crystal	symmetry	system	theory	remark	result
alpha-quartz SiO2	P3221	C on O's site next to interstitial Cu, net spin 1 μB at charge -2 and 0 μB at charge -3, in a metastable form at charge -3	HISS	one charge is never the lowest (negative U); an unsure charge correction; such barriers missed their lab check, and real ones can be far lower	classical electron capture barrier at charge -2 from the configuration coordinate diagram 0.13 eV; Marcus activation energy for electron capture by the defect in charge state -2 0.10 eV
cubic yttria	Ia-3, no. 206	vanadium substituting for Y, Y site with 6 O ligands, mean bond length 2.28 Å, net spin moment 0 μB when the charge is +2 and 1 μB when it is +1	HSE06	the host also self-traps holes; such barriers missed their lab check, and real ones can be far lower	classical thermal barrier for hole capture from the 1D configuration-coordinate model, starting charge state +1 0.13 eV; Marcus barrier height for hole trapping at the defect with charge +1 0.07 eV
rutile titania	-	Ni substituting for Ti, net spin moment: 0 μB for charge 0, 1 μB for charge -1	HSE06	the same atoms are lower as another defect; the spin is unsure; a lower electronic state was found; depends on the cell's size; the host also self-traps holes; such barriers missed their lab check, and real ones can be far lower	classical thermal barrier for hole capture from the 1D configuration-coordinate model, starting charge state -1 0.09 eV; Marcus barrier height for hole trapping at the defect with charge -1 0.09 eV
gallium(III) phosphide	-	P antisite on the Ga site, net spin moment: 0 μB for charge 0, 1 μB for charge -1	HISS	such barriers missed their lab check, and real ones can be far lower	classical electron capture barrier at charge 0 from the configuration coordinate diagram 0.00 eV; Marcus activation energy for electron capture by the defect in charge state 0 0.00 eV
ordered Hf$_{0.5}$Zr$_{0.5}$O$_{2}$	Pc, no. 7	Si substituting for Hf adjacent to the O vacancy, 2Hf+1Zr-coordinated O site (mean 2.11 Å), net spin polarization 1 μB in the -1 charge state and 0 μB in the -2 charge state	HISS	it has rearranged away from the named sites; such barriers missed their lab check, and real ones can be far lower	classical electron capture barrier at charge -1 from the configuration coordinate diagram 0.01 eV; Marcus activation energy for electron capture by the defect in charge state -1 0.01 eV
hexagonal lanthana	-	Cu substituting for La, net spin moment: 2 μB for charge +2, 1 μB for charge +1	HISS	it has rearranged away from the named sites; the same atoms are lower as another defect; the host also self-traps holes; such barriers missed their lab check, and real ones can be far lower	classical thermal barrier for hole capture from the 1D configuration-coordinate model, starting charge state +1 0.00 eV; Marcus barrier height for hole trapping at the defect with charge +1 0.00 eV
β-silicon nitride	-	Hf substituting for Si adjacent to Mg substituting for Si, total magnetic moment 1 μB for q = +1 and 0 μB for q = 0, metastable configuration at q = 0	HSE06	from an extrapolated curve; such barriers missed their lab check, and real ones can be far lower	classical thermal barrier for hole capture from the 1D configuration-coordinate model, starting charge state 0 0.08 eV; Marcus barrier height for hole trapping at the defect with charge 0 0.10 eV
diamond cubic Si	Fd-3m	Sb on Si's site next to Te on Si's site, net spin 1 μB at charge +2 and 0 μB at charge +1	HISS	it has rearranged away from the named sites; the pair isn't bound at some charges; one vibration describes it poorly; such barriers missed their lab check, and real ones can be far lower	classical thermal barrier for hole capture from the 1D configuration-coordinate model, starting charge state +1 0.02 eV; Marcus barrier height for hole trapping at the defect with charge +1 0.00 eV